DFT results

[PBEsol on rescaled r2SCAN geometries] Cu (copper) [Fm-3m, no. 225], cleavage fracture on a (100) plane decorated with P_Cu substitutional defects, 3.92 P atoms/nm² (1 per 4 primitive surface cells), charge-neutral supercell, cleaved between atomic layers 1.79 Å apart (remark: not checked against measurements): change in the rigid work of separation per P atom (from the pure crystal's) = -0.70 eV, peak traction (in rigid separation, estimated at r2SCAN's peak opening) = 22.0 GPa, relative change in the peak traction (from the pure crystal's, estimated at r2SCAN's peak opening) = -11.6 %